{"formula": "FeAl3 (iron trialuminide)", "sg": "P42/mnm, No. 136", "case": "(0 0 1)-oriented surface, 9.4 Å film", "xc": "r²SCAN", "E_vac − EF [eV]": 3.86}
{"formula": "W2Co3Ni3(10-10) surface", "sg": "R32, No. 155", "case": "5.8 Å film", "xc": "HSE", "remark": "doubtful", "E_vac − EF [eV]": 4.34}
{"formula": "LaTlI", "case": "neutral I antisite on the Tl site in a sheet, 24-atom cell", "xc": "BEEF-vdW", "remark": "doubtful", "E_vac − EF [eV]": 4.28}
{"formula": "RuRhPt2Al4(1 1 0) surface", "sg": "P4mm, No. 99", "case": "6.5 Å film", "xc": "HSE", "E_vac − EF [eV]": 4.83}
{"formula": "Co4Ni", "case": "thin (110)-oriented layer, about 8 Å thick ({210} on the underlying cubic axes)", "xc": "GGA-PBEsol", "E_vac − EF [eV]": 4.37}
{"formula": "SrPd2Al(0 1 0) surface", "sg": "Pmmn, No. 59", "case": "13.8 Å film", "xc": "HSE", "E_vac − EF [eV]": 3.51}
{"formula": "PdAu4Ag3", "sg": "I4/mmm", "case": "(100) surface, 10.1 Å film", "xc": "HSE", "E_vac − EF [eV]": 4.71}
{"formula": "La2GaAl2Ge(11-20) surface", "sg": "P-6m2, No. 187", "case": "8.6 Å film", "xc": "optB88-vdW", "E_vac − EF [eV]": 3.56}
{"formula": "Hf3Zn2(1 1 0) surface", "sg": "P4/mmm, No. 123", "case": "9.1 Å film", "xc": "r²SCAN", "E_vac − EF [eV]": 4.28}
{"formula": "Ti2GaC(11-20) surface", "sg": "R3m, No. 160", "case": "9.1 Å film", "xc": "SOGGA", "E_vac − EF [eV]": 2.94}
{"formula": "Co8Ga(0 0 1) surface", "sg": "I4/mmm, No. 139", "case": "5.2 Å film", "xc": "HSE", "remark": "doubtful: the cells may be in different spin or electronic states, so their differences needn't come from the stated change", "E_vac − EF [eV]": 4.16}
{"formula": "UB12 (uranium dodecaboride)", "sg": "Fm-3m, No. 225", "case": "(0 0 1)-oriented surface, 3.7 Å film", "expt.": "UB12 (Fm-3m): work function = 2.96 eV (298 K)", "xc": "HISS", "E_vac − EF [eV]": 5.31}